First-principles data

r2SCAN run on Y₆Ga₂S₃ (yttrium gallium sulfide) (#12) finished: Re(ε) at 633 nm = -0.16, imaginary part of the dielectric constant at a wavelength of 633 nm = 11
r2SCAN run on Y2PtAu (Fm-3m), 197Au Mössbauer spectrum finished: quadrupole splitting ΔEQ of Au = 0.00 mm/s
r2SCAN run on La2ScRh4Sb3 (P-4m2) finished: average net Bader charge per La atom = 1.55 e, average net Bader charge per Sc atom = 1.47 e, average net Bader charge per Rh atom = -1.00 e, average net Bader charge per Sb atom = -0.18 e
r2SCAN run on Nb2Pd9Sb (P4/mmm) finished: interband imaginary permittivity ε″ at 3 eV = 24, interband imaginary permittivity ε″ at 5 eV = 7.6
r2SCAN+U run on Na₂PbNpF₈ (sodium lead neptunium fluoride) (#47) finished: E above hull = 26 meV/atom, volumetric mass density = 5.98 g cm⁻³
r2SCAN run on Sc2FePt3Si4 (P-4m2) finished: Si 3p orbital occupancy per atom = 3.0, silicon 3p band centre (filled states only, Fermi level at zero) = -4.35 eV
r2SCAN+U+rVV10 run on C₁₂H₂₀CoN₂O₁₂ (#2) finished: me* = 4.20 mₑ
r2SCAN run on Mg-Ir compound Mg₃Ir (#194) finished: Re(ε) at 633 nm = -2.6, imaginary part of the dielectric constant at a wavelength of 633 nm = 17